Relaxed structures from a DFT study of Ru substituting for Ni at the coincidence interface of NiAl(110) with N-terminated wurtzite AlN(000-1)

They can include metastable forms and reference structures, such as a clean host or a free molecule. Learned potentials proposed many of the starting structures, and made any amorphous part.

A slab (Al98N44Ni53Ru, net moment 6.8 μB), relaxed in r2SCAN with the first 38 atoms held:
196
Lattice="0 8.0993 0 -11.4542 0 0 0 0 35.66" pbc="T T F"
N -9.78 0.406 13.835
N -4.585 1.871 13.835
N -7.696 2.583 13.781
N -10.831 3.317 13.76
N -2.509 4.079 13.802
N -5.62 4.825 13.829
N -8.712 5.543 13.826
N -0.382 6.274 13.809
N -3.549 7.023 13.772
N -6.683 7.758 13.758
N -1.451 1.138 13.863
Al -2.155 5.847 14.304
Al -3.206 0.655 14.429
Al -6.334 1.389 14.372
Al -9.443 2.183 14.405
Al -10.458 5.036 14.375
Al -5.301 6.611 14.374
Al -1.115 2.923 14.454
Al -4.247 3.633 14.496
Al -7.349 4.309 14.469
Al -8.4 7.311 14.474
Al -0.059 8.02 14.504
Ni -9.267 3.592 16.743
Ni -6.362 7.704 16.664
Ni -3.523 7.71 16.779
Al -7.821 1.606 16.923
Al -4.938 1.633 16.898
Al -2.098 1.623 16.938
Ni -6.432 3.643 16.889
Ni -0.684 3.629 16.87
Ni -3.584 3.658 16.941
Ni -9.199 7.661 16.92
Al -10.706 1.596 16.952
Al -10.674 5.668 17.004
Al -7.819 5.661 16.959
Al -4.978 5.652 16.973
Al -2.094 5.662 17.019
Ni -0.631 7.693 16.954
N -6.326 1.444 6.546
N -4.243 3.665 6.541
N -10.491 5.133 6.516
N -0.078 8.073 6.501
N -3.202 0.723 6.624
N -9.449 2.194 6.629
N -1.124 2.918 6.631
N -7.366 4.394 6.619
N -2.156 5.873 6.639
N -5.283 6.605 6.553
N -8.406 7.347 6.626
Al -9.849 0.407 6.948
Al -1.403 1.105 6.947
Al -4.621 1.936 6.921
Al -5.57 4.859 6.919
Al -0.35 6.331 6.904
Al -6.606 7.797 6.928
Al -7.655 2.588 6.962
Al -10.818 3.434 6.965
Al -2.547 4.087 6.974
Al -8.801 5.559 6.952
Al -3.588 7.039 6.976
N -9.772 0.4 8.892
N -1.465 1.147 8.892
N -4.56 1.859 8.895
N -7.714 2.622 8.901
N -10.828 3.327 8.91
N -2.482 4.087 8.912
N -5.63 4.804 8.892
N -8.729 5.556 8.896
N -0.418 6.29 8.902
N -3.518 7.028 8.92
N -6.675 7.759 8.903
Al -3.197 0.696 9.441
Al -6.317 1.422 9.38
Al -9.447 2.153 9.433
Al -1.121 2.892 9.439
Al -4.247 3.627 9.395
Al -7.361 4.376 9.434
Al -10.489 5.109 9.389
Al -2.142 5.844 9.442
Al -5.292 6.57 9.381
Al -8.406 7.314 9.431
Al -0.08 8.052 9.394
N -6.322 1.446 11.326
N -9.449 2.172 11.346
N -4.25 3.654 11.337
N -10.48 5.123 11.338
N -5.29 6.594 11.326
N -8.425 7.332 11.349
N -0.082 8.081 11.344
N -3.198 0.718 11.366
N -1.13 2.911 11.353
N -7.366 4.388 11.355
N -2.156 5.861 11.37
Al -6.671 7.783 11.837
Al -9.792 0.419 11.903
Al -1.453 1.158 11.92
Al -4.584 1.901 11.886
Al -7.701 2.623 11.862
Al -10.831 3.359 11.855
Al -2.51 4.093 11.883
Al -5.62 4.838 11.889
Al -8.735 5.573 11.894
Al -0.396 6.315 11.871
Al -3.549 7.052 11.851
Ni -9.237 1.586 18.949
Al -10.67 3.628 18.893
Al -7.839 3.627 18.891
Al -4.981 3.639 18.932
Al -2.098 3.641 18.926
Al -10.668 7.685 18.941
Al -7.789 7.688 18.892
Al -4.976 7.699 18.852
Al -2.122 7.695 18.91
Ni -6.389 1.63 18.953
Ni -3.552 1.632 18.98
Ni -0.672 1.609 18.975
Ni -6.403 5.65 18.996
Ni -9.224 5.661 18.994
Ni -3.56 5.671 18.974
Ni -0.652 5.665 18.973
Ni -9.244 3.633 20.93
Ni -0.658 3.638 20.934
Ni -6.387 7.681 20.922
Ni -3.549 7.693 20.931
Al -10.679 1.613 20.962
Al -7.817 1.609 20.973
Al -4.975 1.613 20.975
Al -2.101 1.615 20.972
Ni -6.404 3.641 20.969
Ni -3.539 3.64 20.97
Al -10.68 5.661 20.982
Al -7.826 5.662 20.994
Al -4.962 5.665 20.982
Al -2.1 5.666 20.976
Ni -9.237 7.687 20.974
Ni -0.669 7.691 20.957
Ni -9.26 1.602 22.983
Ni -6.39 1.613 23.008
Ni -3.537 1.62 22.979
Ni -0.654 1.605 22.982
Al -10.68 3.64 22.977
Al -7.837 3.633 22.992
Al -4.974 3.636 22.997
Al -2.077 3.642 22.983
Ni -6.391 5.647 22.987
Ni -9.26 5.674 23.022
Ni -3.534 5.655 22.998
Ni -0.658 5.673 22.999
Al -10.683 7.686 22.988
Al -7.809 7.691 22.997
Al -4.97 7.689 22.987
Al -2.109 7.686 22.983
Al -10.682 1.647 25.02
Al -7.816 1.614 25
Al -4.975 1.624 25.027
Al -2.11 1.612 24.958
Ni -9.244 3.639 25.019
Ni -6.427 3.647 25.044
Ni -3.528 3.642 24.988
Ni -0.633 3.635 25.025
Al -10.691 5.633 25.048
Al -7.826 5.679 25
Al -4.969 5.675 25.017
Al -2.09 5.675 24.998
Ni -9.268 7.697 25.03
Ni -3.559 7.698 25.028
Ni -0.635 7.693 25.009
Ni -6.39 7.705 25.056
Ni -9.264 1.577 26.942
Ni -0.721 1.624 26.931
Ni -3.501 1.606 26.989
Ni -6.417 1.68 27.043
Al -4.912 3.645 27.004
Al -2.089 3.661 26.968
Ni -9.238 5.687 26.983
Ni -3.526 5.707 27.012
Ni -0.659 5.681 27.029
Al -2.078 7.694 26.983
Ni -10.621 3.635 27.106
Ru -6.45 5.685 27.092
Al -10.645 7.691 27.102
Al -7.841 7.757 27.121
Al -7.956 3.554 27.157
Al -5.016 7.736 27.154
Al -10.765 1.806 28.83
Ni -6.201 3.68 28.932
Ni -3.465 3.665 28.94
Ni -0.82 3.673 28.885
Ni -3.426 7.725 28.929
Ni -0.721 7.729 28.902
Al -10.666 5.512 28.994
Al -4.892 1.644 29.067
Al -7.961 5.405 29.089
Al -4.87 5.692 29.12
Al -2.092 1.636 29.167
Al -2.08 5.708 29.182

A slab (Al98N44Ni53Ru, net moment 6.8 μB), relaxed in r2SCAN with the first 38 atoms held:
196
Lattice="0 8.0993 0 -11.4542 0 0 0 0 35.66" pbc="T T F"
N -9.78 0.406 13.835
N -4.585 1.871 13.835
N -7.696 2.583 13.781
N -10.831 3.317 13.76
N -2.509 4.079 13.802
N -5.62 4.825 13.829
N -8.712 5.543 13.826
N -0.382 6.274 13.809
N -3.549 7.023 13.772
N -6.683 7.758 13.758
N -1.451 1.138 13.863
Al -2.155 5.847 14.304
Al -3.206 0.655 14.429
Al -6.334 1.389 14.372
Al -9.443 2.183 14.405
Al -10.458 5.036 14.375
Al -5.301 6.611 14.374
Al -1.115 2.923 14.454
Al -4.247 3.633 14.496
Al -7.349 4.309 14.469
Al -8.4 7.311 14.474
Al -0.059 8.02 14.504
Ni -9.267 3.592 16.743
Ni -6.362 7.704 16.664
Ni -3.523 7.71 16.779
Al -7.821 1.606 16.923
Al -4.938 1.633 16.898
Al -2.098 1.623 16.938
Ni -6.432 3.643 16.889
Ni -0.684 3.629 16.87
Ni -3.584 3.658 16.941
Ni -9.199 7.661 16.92
Al -10.706 1.596 16.952
Al -10.674 5.668 17.004
Al -7.819 5.661 16.959
Al -4.978 5.652 16.973
Al -2.094 5.662 17.019
Ni -0.631 7.693 16.954
N -6.326 1.444 6.546
N -4.243 3.665 6.541
N -10.491 5.133 6.516
N -0.078 8.073 6.5
N -3.202 0.723 6.624
N -9.449 2.194 6.629
N -1.124 2.918 6.631
N -7.367 4.394 6.619
N -2.156 5.873 6.639
N -5.283 6.605 6.552
N -8.406 7.347 6.626
Al -9.85 0.407 6.948
Al -1.403 1.105 6.947
Al -4.622 1.936 6.921
Al -5.57 4.859 6.919
Al -0.35 6.331 6.904
Al -6.606 7.797 6.928
Al -7.655 2.588 6.962
Al -10.818 3.434 6.965
Al -2.547 4.087 6.974
Al -8.801 5.559 6.952
Al -3.589 7.039 6.977
N -9.772 0.4 8.892
N -1.465 1.147 8.892
N -4.56 1.859 8.895
N -7.714 2.622 8.901
N -10.828 3.327 8.91
N -2.482 4.087 8.912
N -5.63 4.804 8.892
N -8.729 5.556 8.896
N -0.418 6.29 8.902
N -3.518 7.028 8.92
N -6.675 7.759 8.903
Al -3.197 0.696 9.441
Al -6.317 1.422 9.38
Al -9.447 2.153 9.433
Al -1.122 2.892 9.439
Al -4.247 3.627 9.395
Al -7.361 4.376 9.434
Al -10.489 5.109 9.389
Al -2.142 5.844 9.442
Al -5.292 6.57 9.381
Al -8.406 7.315 9.431
Al -0.08 8.052 9.394
N -6.322 1.446 11.326
N -9.449 2.172 11.346
N -4.25 3.654 11.337
N -10.48 5.123 11.338
N -5.29 6.594 11.326
N -8.425 7.333 11.349
N -0.082 8.081 11.344
N -3.198 0.718 11.366
N -1.13 2.911 11.353
N -7.366 4.388 11.355
N -2.156 5.861 11.37
Al -6.671 7.783 11.837
Al -9.792 0.419 11.903
Al -1.453 1.159 11.92
Al -4.584 1.901 11.886
Al -7.701 2.623 11.862
Al -10.831 3.359 11.855
Al -2.51 4.093 11.883
Al -5.62 4.838 11.889
Al -8.735 5.574 11.894
Al -0.396 6.315 11.871
Al -3.549 7.051 11.851
Ni -9.24 1.587 18.946
Al -10.671 3.628 18.892
Al -7.84 3.628 18.89
Al -4.979 3.639 18.933
Al -2.098 3.64 18.927
Al -10.669 7.685 18.94
Al -7.79 7.687 18.892
Al -4.976 7.699 18.853
Al -2.121 7.696 18.91
Ni -6.386 1.63 18.95
Ni -3.549 1.631 18.98
Ni -0.674 1.609 18.974
Ni -6.404 5.649 19.002
Ni -9.223 5.661 18.995
Ni -3.56 5.671 18.967
Ni -0.65 5.666 18.975
Ni -9.248 3.632 20.926
Ni -0.659 3.636 20.934
Ni -6.386 7.689 20.925
Ni -3.545 7.684 20.924
Al -10.68 1.613 20.959
Al -7.82 1.61 20.959
Al -4.964 1.613 20.975
Al -2.106 1.614 20.981
Ni -6.403 3.638 20.973
Ni -3.535 3.645 20.97
Al -10.679 5.66 20.985
Al -7.828 5.663 20.998
Al -4.967 5.666 20.981
Al -2.093 5.665 20.975
Ni -9.239 7.688 20.973
Ni -0.669 7.691 20.959
Ni -9.252 1.597 22.975
Ni -6.405 1.621 22.974
Ni -3.543 1.62 23.02
Ni -0.644 1.603 22.978
Al -10.675 3.638 22.98
Al -7.846 3.636 22.988
Al -4.974 3.636 22.993
Al -2.073 3.639 22.985
Ni -6.399 5.646 23.003
Ni -9.265 5.673 23.033
Ni -3.53 5.656 22.976
Ni -0.646 5.671 23.014
Al -10.678 7.684 22.992
Al -7.812 7.686 22.997
Al -4.974 7.691 22.98
Al -2.105 7.689 22.981
Al -10.672 1.642 25.013
Al -7.82 1.609 24.997
Al -4.991 1.626 25.022
Al -2.099 1.616 24.961
Ni -9.238 3.636 25.027
Ni -6.448 3.641 25.033
Ni -3.534 3.644 24.987
Ni -0.616 3.631 25.025
Al -7.821 5.674 25.021
Al -4.994 5.672 24.994
Al -2.079 5.678 24.985
Ni -9.258 7.688 25.039
Ni -6.404 7.707 25.05
Ni -3.568 7.71 25.009
Ni -0.619 7.697 25.012
Al -10.673 5.629 25.087
Ni -9.271 1.585 26.94
Ni -0.701 1.638 26.929
Ni -3.506 1.614 26.98
Ni -6.428 1.666 27.044
Al -4.951 3.636 26.991
Al -2.08 3.649 26.974
Ni -9.166 5.712 27.032
Ni -6.438 5.667 27.046
Ru -3.55 5.711 27.007
Ni -0.685 5.697 27.043
Al -2.073 7.73 26.987
Ni -10.606 3.667 27.116
Al -10.636 7.692 27.119
Al -7.827 7.744 27.118
Al -7.94 3.565 27.159
Al -5.048 7.742 27.151
Al -10.774 1.832 28.837
Ni -6.207 3.716 28.913
Ni -3.481 3.675 28.948
Ni -0.829 3.689 28.902
Ni -3.453 7.745 28.937
Ni -0.732 7.755 28.91
Al -10.661 5.52 28.97
Al -4.894 1.662 29.066
Al -7.889 5.43 29.073
Al -4.933 5.712 29.136
Al -2.118 1.652 29.207
Al -2.08 5.731 29.195

A slab (Al98N44Ni53Ru, net moment 6.8 μB), relaxed in r2SCAN with the first 38 atoms held:
196
Lattice="0 8.0993 0 -11.4542 0 0 0 0 35.66" pbc="T T F"
N -9.78 0.406 13.835
N -4.585 1.871 13.835
N -7.696 2.583 13.781
N -10.831 3.317 13.76
N -2.509 4.079 13.802
N -5.62 4.825 13.829
N -8.712 5.543 13.826
N -0.382 6.274 13.809
N -3.549 7.023 13.772
N -6.683 7.758 13.758
N -1.451 1.138 13.863
Al -2.155 5.847 14.304
Al -3.206 0.655 14.429
Al -6.334 1.389 14.372
Al -9.443 2.183 14.405
Al -10.458 5.036 14.375
Al -5.301 6.611 14.374
Al -1.115 2.923 14.454
Al -4.247 3.633 14.496
Al -7.349 4.309 14.469
Al -8.4 7.311 14.474
Al -0.059 8.02 14.504
Ni -9.267 3.592 16.743
Ni -6.362 7.704 16.664
Ni -3.523 7.71 16.779
Al -7.821 1.606 16.923
Al -4.938 1.633 16.898
Al -2.098 1.623 16.938
Ni -6.432 3.643 16.889
Ni -0.684 3.629 16.87
Ni -3.584 3.658 16.941
Ni -9.199 7.661 16.92
Al -10.706 1.596 16.952
Al -10.674 5.668 17.004
Al -7.819 5.661 16.959
Al -4.978 5.652 16.973
Al -2.094 5.662 17.019
Ni -0.631 7.693 16.954
N -6.326 1.444 6.546
N -4.243 3.665 6.54
N -10.492 5.133 6.515
N -0.079 8.073 6.501
N -3.202 0.722 6.624
N -9.449 2.193 6.629
N -1.124 2.918 6.63
N -7.367 4.394 6.618
N -2.157 5.873 6.64
N -5.283 6.605 6.552
N -8.406 7.347 6.625
Al -9.85 0.406 6.948
Al -1.402 1.105 6.947
Al -4.622 1.936 6.921
Al -5.57 4.858 6.919
Al -0.35 6.331 6.904
Al -6.606 7.797 6.928
Al -7.656 2.588 6.962
Al -10.818 3.433 6.965
Al -2.547 4.087 6.974
Al -8.801 5.558 6.952
Al -3.589 7.038 6.977
N -9.772 0.399 8.892
N -1.465 1.147 8.892
N -4.56 1.859 8.895
N -7.714 2.622 8.901
N -10.828 3.327 8.91
N -2.482 4.088 8.911
N -5.63 4.804 8.892
N -8.728 5.556 8.896
N -0.418 6.29 8.902
N -3.517 7.028 8.921
N -6.676 7.759 8.903
Al -3.197 0.696 9.441
Al -6.317 1.422 9.38
Al -9.447 2.153 9.433
Al -1.121 2.893 9.439
Al -4.247 3.627 9.395
Al -7.361 4.376 9.435
Al -10.489 5.109 9.389
Al -2.142 5.844 9.442
Al -5.292 6.57 9.38
Al -8.406 7.314 9.431
Al -0.08 8.052 9.394
N -6.322 1.446 11.326
N -9.449 2.172 11.346
N -4.25 3.654 11.337
N -10.48 5.123 11.338
N -5.29 6.594 11.326
N -8.425 7.333 11.349
N -0.082 8.081 11.344
N -3.198 0.718 11.366
N -1.13 2.911 11.353
N -7.366 4.388 11.355
N -2.156 5.861 11.37
Al -6.671 7.783 11.837
Al -9.792 0.419 11.903
Al -1.452 1.159 11.92
Al -4.584 1.901 11.886
Al -7.701 2.623 11.862
Al -10.831 3.36 11.854
Al -2.51 4.093 11.883
Al -5.62 4.839 11.889
Al -8.735 5.574 11.894
Al -0.396 6.315 11.872
Al -3.549 7.052 11.851
Ni -9.24 1.586 18.944
Ni -6.388 1.627 18.942
Al -10.67 3.629 18.892
Al -7.839 3.628 18.891
Al -4.981 3.641 18.931
Al -2.099 3.641 18.926
Al -10.669 7.684 18.94
Al -7.789 7.685 18.892
Al -4.976 7.697 18.853
Al -2.122 7.695 18.911
Ni -3.548 1.633 18.976
Ni -0.672 1.609 18.973
Ni -6.403 5.648 19.006
Ni -9.221 5.661 18.997
Ni -3.562 5.671 18.977
Ni -0.652 5.666 18.976
Ni -9.244 3.633 20.928
Ni -0.658 3.637 20.932
Ni -6.387 7.691 20.922
Ni -3.55 7.689 20.932
Al -10.679 1.612 20.96
Al -7.822 1.609 20.958
Al -4.968 1.614 20.962
Al -2.104 1.614 20.972
Ni -6.404 3.636 20.969
Ni -3.54 3.642 20.971
Al -10.679 5.66 20.984
Al -7.821 5.663 21.008
Al -4.97 5.666 20.995
Al -2.098 5.665 20.978
Ni -9.237 7.685 20.972
Ni -0.669 7.69 20.958
Ni -9.25 1.598 22.977
Ni -6.392 1.624 22.961
Ni -3.549 1.618 22.983
Ni -0.657 1.6 22.973
Al -10.678 3.634 22.976
Al -7.84 3.637 22.989
Al -4.974 3.641 22.997
Al -2.074 3.638 22.98
Ni -9.269 5.672 23.032
Ni -6.395 5.655 23.04
Ni -3.525 5.651 22.998
Ni -0.65 5.669 23.009
Al -10.682 7.686 22.987
Al -7.81 7.686 22.996
Al -4.972 7.685 22.988
Al -2.11 7.684 22.982
Al -10.684 1.638 25.001
Al -7.823 1.602 24.983
Al -4.98 1.618 25.018
Al -2.109 1.606 24.951
Ni -9.243 3.636 25.017
Ni -3.52 3.648 24.987
Ni -0.632 3.632 25.018
Ni -6.434 3.658 25.035
Al -7.826 5.668 25.026
Al -4.964 5.668 25.03
Al -2.089 5.675 25.001
Ni -9.267 7.677 25.03
Ni -3.562 7.686 25.029
Ni -0.633 7.681 25.006
Al -10.683 5.621 25.078
Ni -6.394 7.678 25.052
Ni -9.298 1.575 26.936
Ni -0.714 1.632 26.92
Ni -3.492 1.615 26.987
Al -4.904 3.678 26.992
Al -2.079 3.668 26.969
Ni -6.441 5.637 27.04
Ni -9.187 5.705 27.025
Ni -3.521 5.716 27.023
Ni -0.682 5.696 27.037
Al -2.078 7.704 26.978
Ru -6.42 1.649 27.075
Ni -10.625 3.666 27.102
Al -10.649 7.686 27.1
Al -7.842 7.712 27.128
Al -7.989 3.568 27.186
Al -5.023 7.687 27.156
Al -10.775 1.823 28.832
Ni -3.459 3.686 28.936
Ni -0.821 3.694 28.897
Ni -6.193 3.762 28.909
Ni -3.421 7.718 28.925
Ni -0.721 7.74 28.903
Al -10.656 5.525 28.972
Al -4.889 1.663 29.067
Al -7.883 5.444 29.072
Al -4.879 5.713 29.128
Al -2.097 1.647 29.174
Al -2.076 5.72 29.189

A slab (Al98N44Ni53Ru, net moment 6.8 μB), relaxed in r2SCAN with the first 38 atoms held:
196
Lattice="0 8.0993 0 -11.4542 0 0 0 0 35.66" pbc="T T F"
N -9.78 0.406 13.835
N -4.585 1.871 13.835
N -7.696 2.583 13.781
N -10.831 3.317 13.76
N -2.509 4.079 13.802
N -5.62 4.825 13.829
N -8.712 5.543 13.826
N -0.382 6.274 13.809
N -3.549 7.023 13.772
N -6.683 7.758 13.758
N -1.451 1.138 13.863
Al -2.155 5.847 14.304
Al -3.206 0.655 14.429
Al -6.334 1.389 14.372
Al -9.443 2.183 14.405
Al -10.458 5.036 14.375
Al -5.301 6.611 14.374
Al -1.115 2.923 14.454
Al -4.247 3.633 14.496
Al -7.349 4.309 14.469
Al -8.4 7.311 14.474
Al -0.059 8.02 14.504
Ni -9.267 3.592 16.743
Ni -6.362 7.704 16.664
Ni -3.523 7.71 16.779
Al -7.821 1.606 16.923
Al -4.938 1.633 16.898
Al -2.098 1.623 16.938
Ni -6.432 3.643 16.889
Ni -0.684 3.629 16.87
Ni -3.584 3.658 16.941
Ni -9.199 7.661 16.92
Al -10.706 1.596 16.952
Al -10.674 5.668 17.004
Al -7.819 5.661 16.959
Al -4.978 5.652 16.973
Al -2.094 5.662 17.019
Ni -0.631 7.693 16.954
N -6.326 1.444 6.546
N -4.243 3.665 6.541
N -10.492 5.133 6.515
N -0.078 8.073 6.5
N -3.202 0.723 6.624
N -9.449 2.194 6.629
N -1.124 2.918 6.631
N -7.366 4.394 6.619
N -2.156 5.873 6.64
N -5.283 6.606 6.552
N -8.406 7.347 6.626
Al -9.85 0.407 6.948
Al -1.402 1.105 6.947
Al -4.622 1.936 6.921
Al -5.57 4.859 6.919
Al -0.35 6.331 6.904
Al -6.606 7.797 6.928
Al -7.655 2.588 6.962
Al -10.818 3.434 6.965
Al -2.547 4.087 6.974
Al -8.801 5.559 6.953
Al -3.589 7.039 6.977
N -9.772 0.4 8.892
N -1.465 1.147 8.892
N -4.56 1.859 8.895
N -7.714 2.622 8.901
N -10.828 3.327 8.91
N -2.482 4.087 8.912
N -5.63 4.804 8.892
N -8.729 5.556 8.896
N -0.418 6.29 8.902
N -3.518 7.028 8.921
N -6.676 7.759 8.903
Al -3.197 0.696 9.441
Al -6.317 1.422 9.38
Al -9.447 2.153 9.433
Al -1.121 2.892 9.439
Al -4.247 3.627 9.395
Al -7.361 4.376 9.434
Al -10.489 5.109 9.389
Al -2.142 5.844 9.442
Al -5.292 6.57 9.38
Al -8.406 7.315 9.431
Al -0.08 8.052 9.394
N -6.322 1.446 11.326
N -9.449 2.172 11.346
N -4.25 3.654 11.337
N -10.48 5.123 11.338
N -5.29 6.594 11.326
N -8.425 7.333 11.349
N -0.082 8.081 11.344
N -3.198 0.718 11.366
N -1.13 2.911 11.353
N -7.366 4.388 11.355
N -2.156 5.861 11.37
Al -6.671 7.783 11.837
Al -9.792 0.419 11.903
Al -1.453 1.159 11.92
Al -4.584 1.901 11.886
Al -7.701 2.623 11.862
Al -10.831 3.359 11.855
Al -2.51 4.093 11.883
Al -5.62 4.839 11.889
Al -8.735 5.574 11.894
Al -0.396 6.315 11.871
Al -3.549 7.052 11.851
Ni -9.243 1.585 18.949
Ni -6.388 1.629 18.95
Al -10.671 3.627 18.893
Al -7.841 3.627 18.891
Al -4.98 3.639 18.932
Al -2.097 3.64 18.927
Al -10.669 7.685 18.94
Al -7.79 7.687 18.892
Al -4.975 7.698 18.853
Al -2.121 7.695 18.91
Ni -3.546 1.632 18.98
Ni -0.672 1.608 18.979
Ni -6.402 5.649 19.001
Ni -9.222 5.66 18.993
Ni -3.561 5.67 18.973
Ni -0.651 5.665 18.968
Ni -9.251 3.632 20.931
Ni -0.657 3.641 20.933
Ni -6.386 7.688 20.924
Ni -3.543 7.692 20.932
Al -10.685 1.612 20.973
Al -7.824 1.609 20.961
Al -4.969 1.612 20.965
Al -2.094 1.614 20.983
Ni -6.404 3.635 20.969
Ni -3.534 3.638 20.971
Al -10.679 5.66 20.977
Al -7.823 5.661 20.995
Al -4.964 5.664 20.986
Al -2.102 5.664 20.973
Ni -9.241 7.687 20.974
Ni -0.67 7.685 20.956
Ni -9.245 1.598 22.983
Ni -6.397 1.617 22.971
Ni -3.551 1.617 22.978
Ni -0.649 1.601 23.026
Al -10.678 3.632 22.983
Al -7.842 3.633 22.988
Al -4.977 3.636 22.992
Al -2.075 3.635 22.985
Ni -6.394 5.642 23.002
Ni -3.53 5.648 23.001
Ni -9.26 5.674 23.015
Ni -0.657 5.67 22.98
Al -10.68 7.688 22.99
Al -7.806 7.683 22.996
Al -4.974 7.681 22.984
Al -2.109 7.686 22.985
Al -10.666 1.639 25.036
Al -7.812 1.6 24.998
Al -4.991 1.614 25.014
Al -2.122 1.605 24.962
Ni -9.234 3.628 25.027
Ni -6.441 3.637 25.037
Ni -3.545 3.633 24.981
Ni -0.631 3.628 25.037
Al -10.662 5.634 25.024
Al -7.82 5.664 25.012
Al -4.98 5.662 25.023
Al -2.096 5.671 24.993
Ni -9.245 7.687 25.031
Ni -3.581 7.689 25.021
Ni -0.631 7.699 25.009
Ni -6.394 7.684 25.058
Ni -0.724 1.635 26.934
Ni -9.242 1.536 26.959
Ni -6.417 1.648 27.035
Ni -3.525 1.597 26.977
Al -2.126 3.631 26.974
Al -4.942 3.652 26.978
Ni -6.462 5.648 27.044
Ni -9.205 5.685 27.005
Ni -3.531 5.702 27.016
Ru -0.63 5.662 27.048
Al -2.102 7.714 26.979
Ni -10.57 3.579 27.125
Al -10.631 7.696 27.13
Al -7.819 7.71 27.119
Al -5.036 7.694 27.131
Al -7.941 3.543 27.161
Al -10.784 1.81 28.848
Ni -6.196 3.706 28.896
Ni -3.497 3.662 28.93
Ni -0.847 3.656 28.915
Ni -3.468 7.716 28.922
Ni -0.773 7.768 28.916
Al -4.92 1.638 29.033
Al -10.568 5.361 29.013
Al -7.871 5.419 29.072
Al -4.916 5.698 29.099
Al -2.131 1.636 29.199
Al -2.115 5.708 29.184
